r2SCAN+rVV10 predicts that 36.1Al2O3-63.9BaO glass (mol%) (remark: a learned potential made the glass) has a phonon heat capacity Cv(100 K) in the harmonic approximation of 0.204 J/g·K, a phonon heat capacity Cv(150 K) in the harmonic approximation of 0.282 J/g·K, a phonon heat capacity Cv(200 K) in the harmonic approximation of 0.343 J/g·K, a phonon heat capacity Cv(250 K) in the harmonic approximation of 0.390 J/g·K, a phonon heat capacity Cv(300 K) in the harmonic approximation of 0.426 J/g·K and a phonon heat capacity Cv(400 K) in the harmonic approximation of 0.474 J/g·K. DFT-r2SCAN predicts that amorphous Fe48Y19Co17Ga16 (remark: a learned potential made the glass) has a phonon heat capacity Cv(100 K) in the harmonic approximation of 0.241 J/g·K, a phonon heat capacity Cv(150 K) in the harmonic approximation of 0.305 J/g·K, a phonon heat capacity Cv(200 K) in the harmonic approximation of 0.336 J/g·K, a phonon heat capacity Cv(250 K) in the harmonic approximation of 0.352 J/g·K, a phonon heat capacity Cv(300 K) in the harmonic approximation of 0.361 J/g·K and a phonon heat capacity Cv(400 K) in the harmonic approximation of 0.371 J/g·K. r2SCAN+rVV10 predicts that 69.3ZnO-15.7Al2O3-15In2O3 glass (mol%) (remark: a learned potential made the glass) has a phonon heat capacity Cv(500 K) in the harmonic approximation of 0.570 J/g·K and a phonon heat capacity Cv(600 K) in the harmonic approximation of 0.589 J/g·K. r2SCAN+rVV10 predicts that 63SiO2-20.5B2O3-16.4P2O5 glass (mol%) (remark: a learned potential made the glass) has a phonon heat capacity Cv(100 K) in the harmonic approximation of 0.276 J/g·K, a phonon heat capacity Cv(150 K) in the harmonic approximation of 0.424 J/g·K, a phonon heat capacity Cv(200 K) in the harmonic approximation of 0.553 J/g·K, a phonon heat capacity Cv(250 K) in the harmonic approximation of 0.663 J/g·K, a phonon heat capacity Cv(300 K) in the harmonic approximation of 0.759 J/g·K and a phonon heat capacity Cv(400 K) in the harmonic approximation of 0.909 J/g·K.